DFT results

| Formula | Case | Method | Remark | Result |
|---|---|---|---|---|
| interstitial hydrogen near the interface of amorphous SiO2 on (010) β-Ga2O3 | 0.6 Å inside a-SiO2 from interface 2, coordinated by 1 O (q = +1) or 1 Ga (q = -1) | HSE | one site in one model; one charge is only metastable; this method missed its lab check | transition level above valence band of β-Ga2O3 (+1/0) 6.29 eV; transition level below conduction band of β-Ga2O3 (+1/0) -2.09 eV; transition level above valence band of amorphous SiO2 (+1/0) 6.04 eV; transition level below conduction band of amorphous SiO2 (+1/0) 1.43 eV |
| interstitial O near the interface of amorphous Al2O3 on β-Ga2O3(-201) | 4.2 Å into the β-Ga2O3 from interface 1, bonded to 2 O at charge +2, bonded to 3 Ga at charge -2 | HISS | one site in one model; not converged with the cell's size; the same calculation in HSE06 missed its lab check | transition level above valence band of β-Ga2O3 (0/-2) 3.88 eV |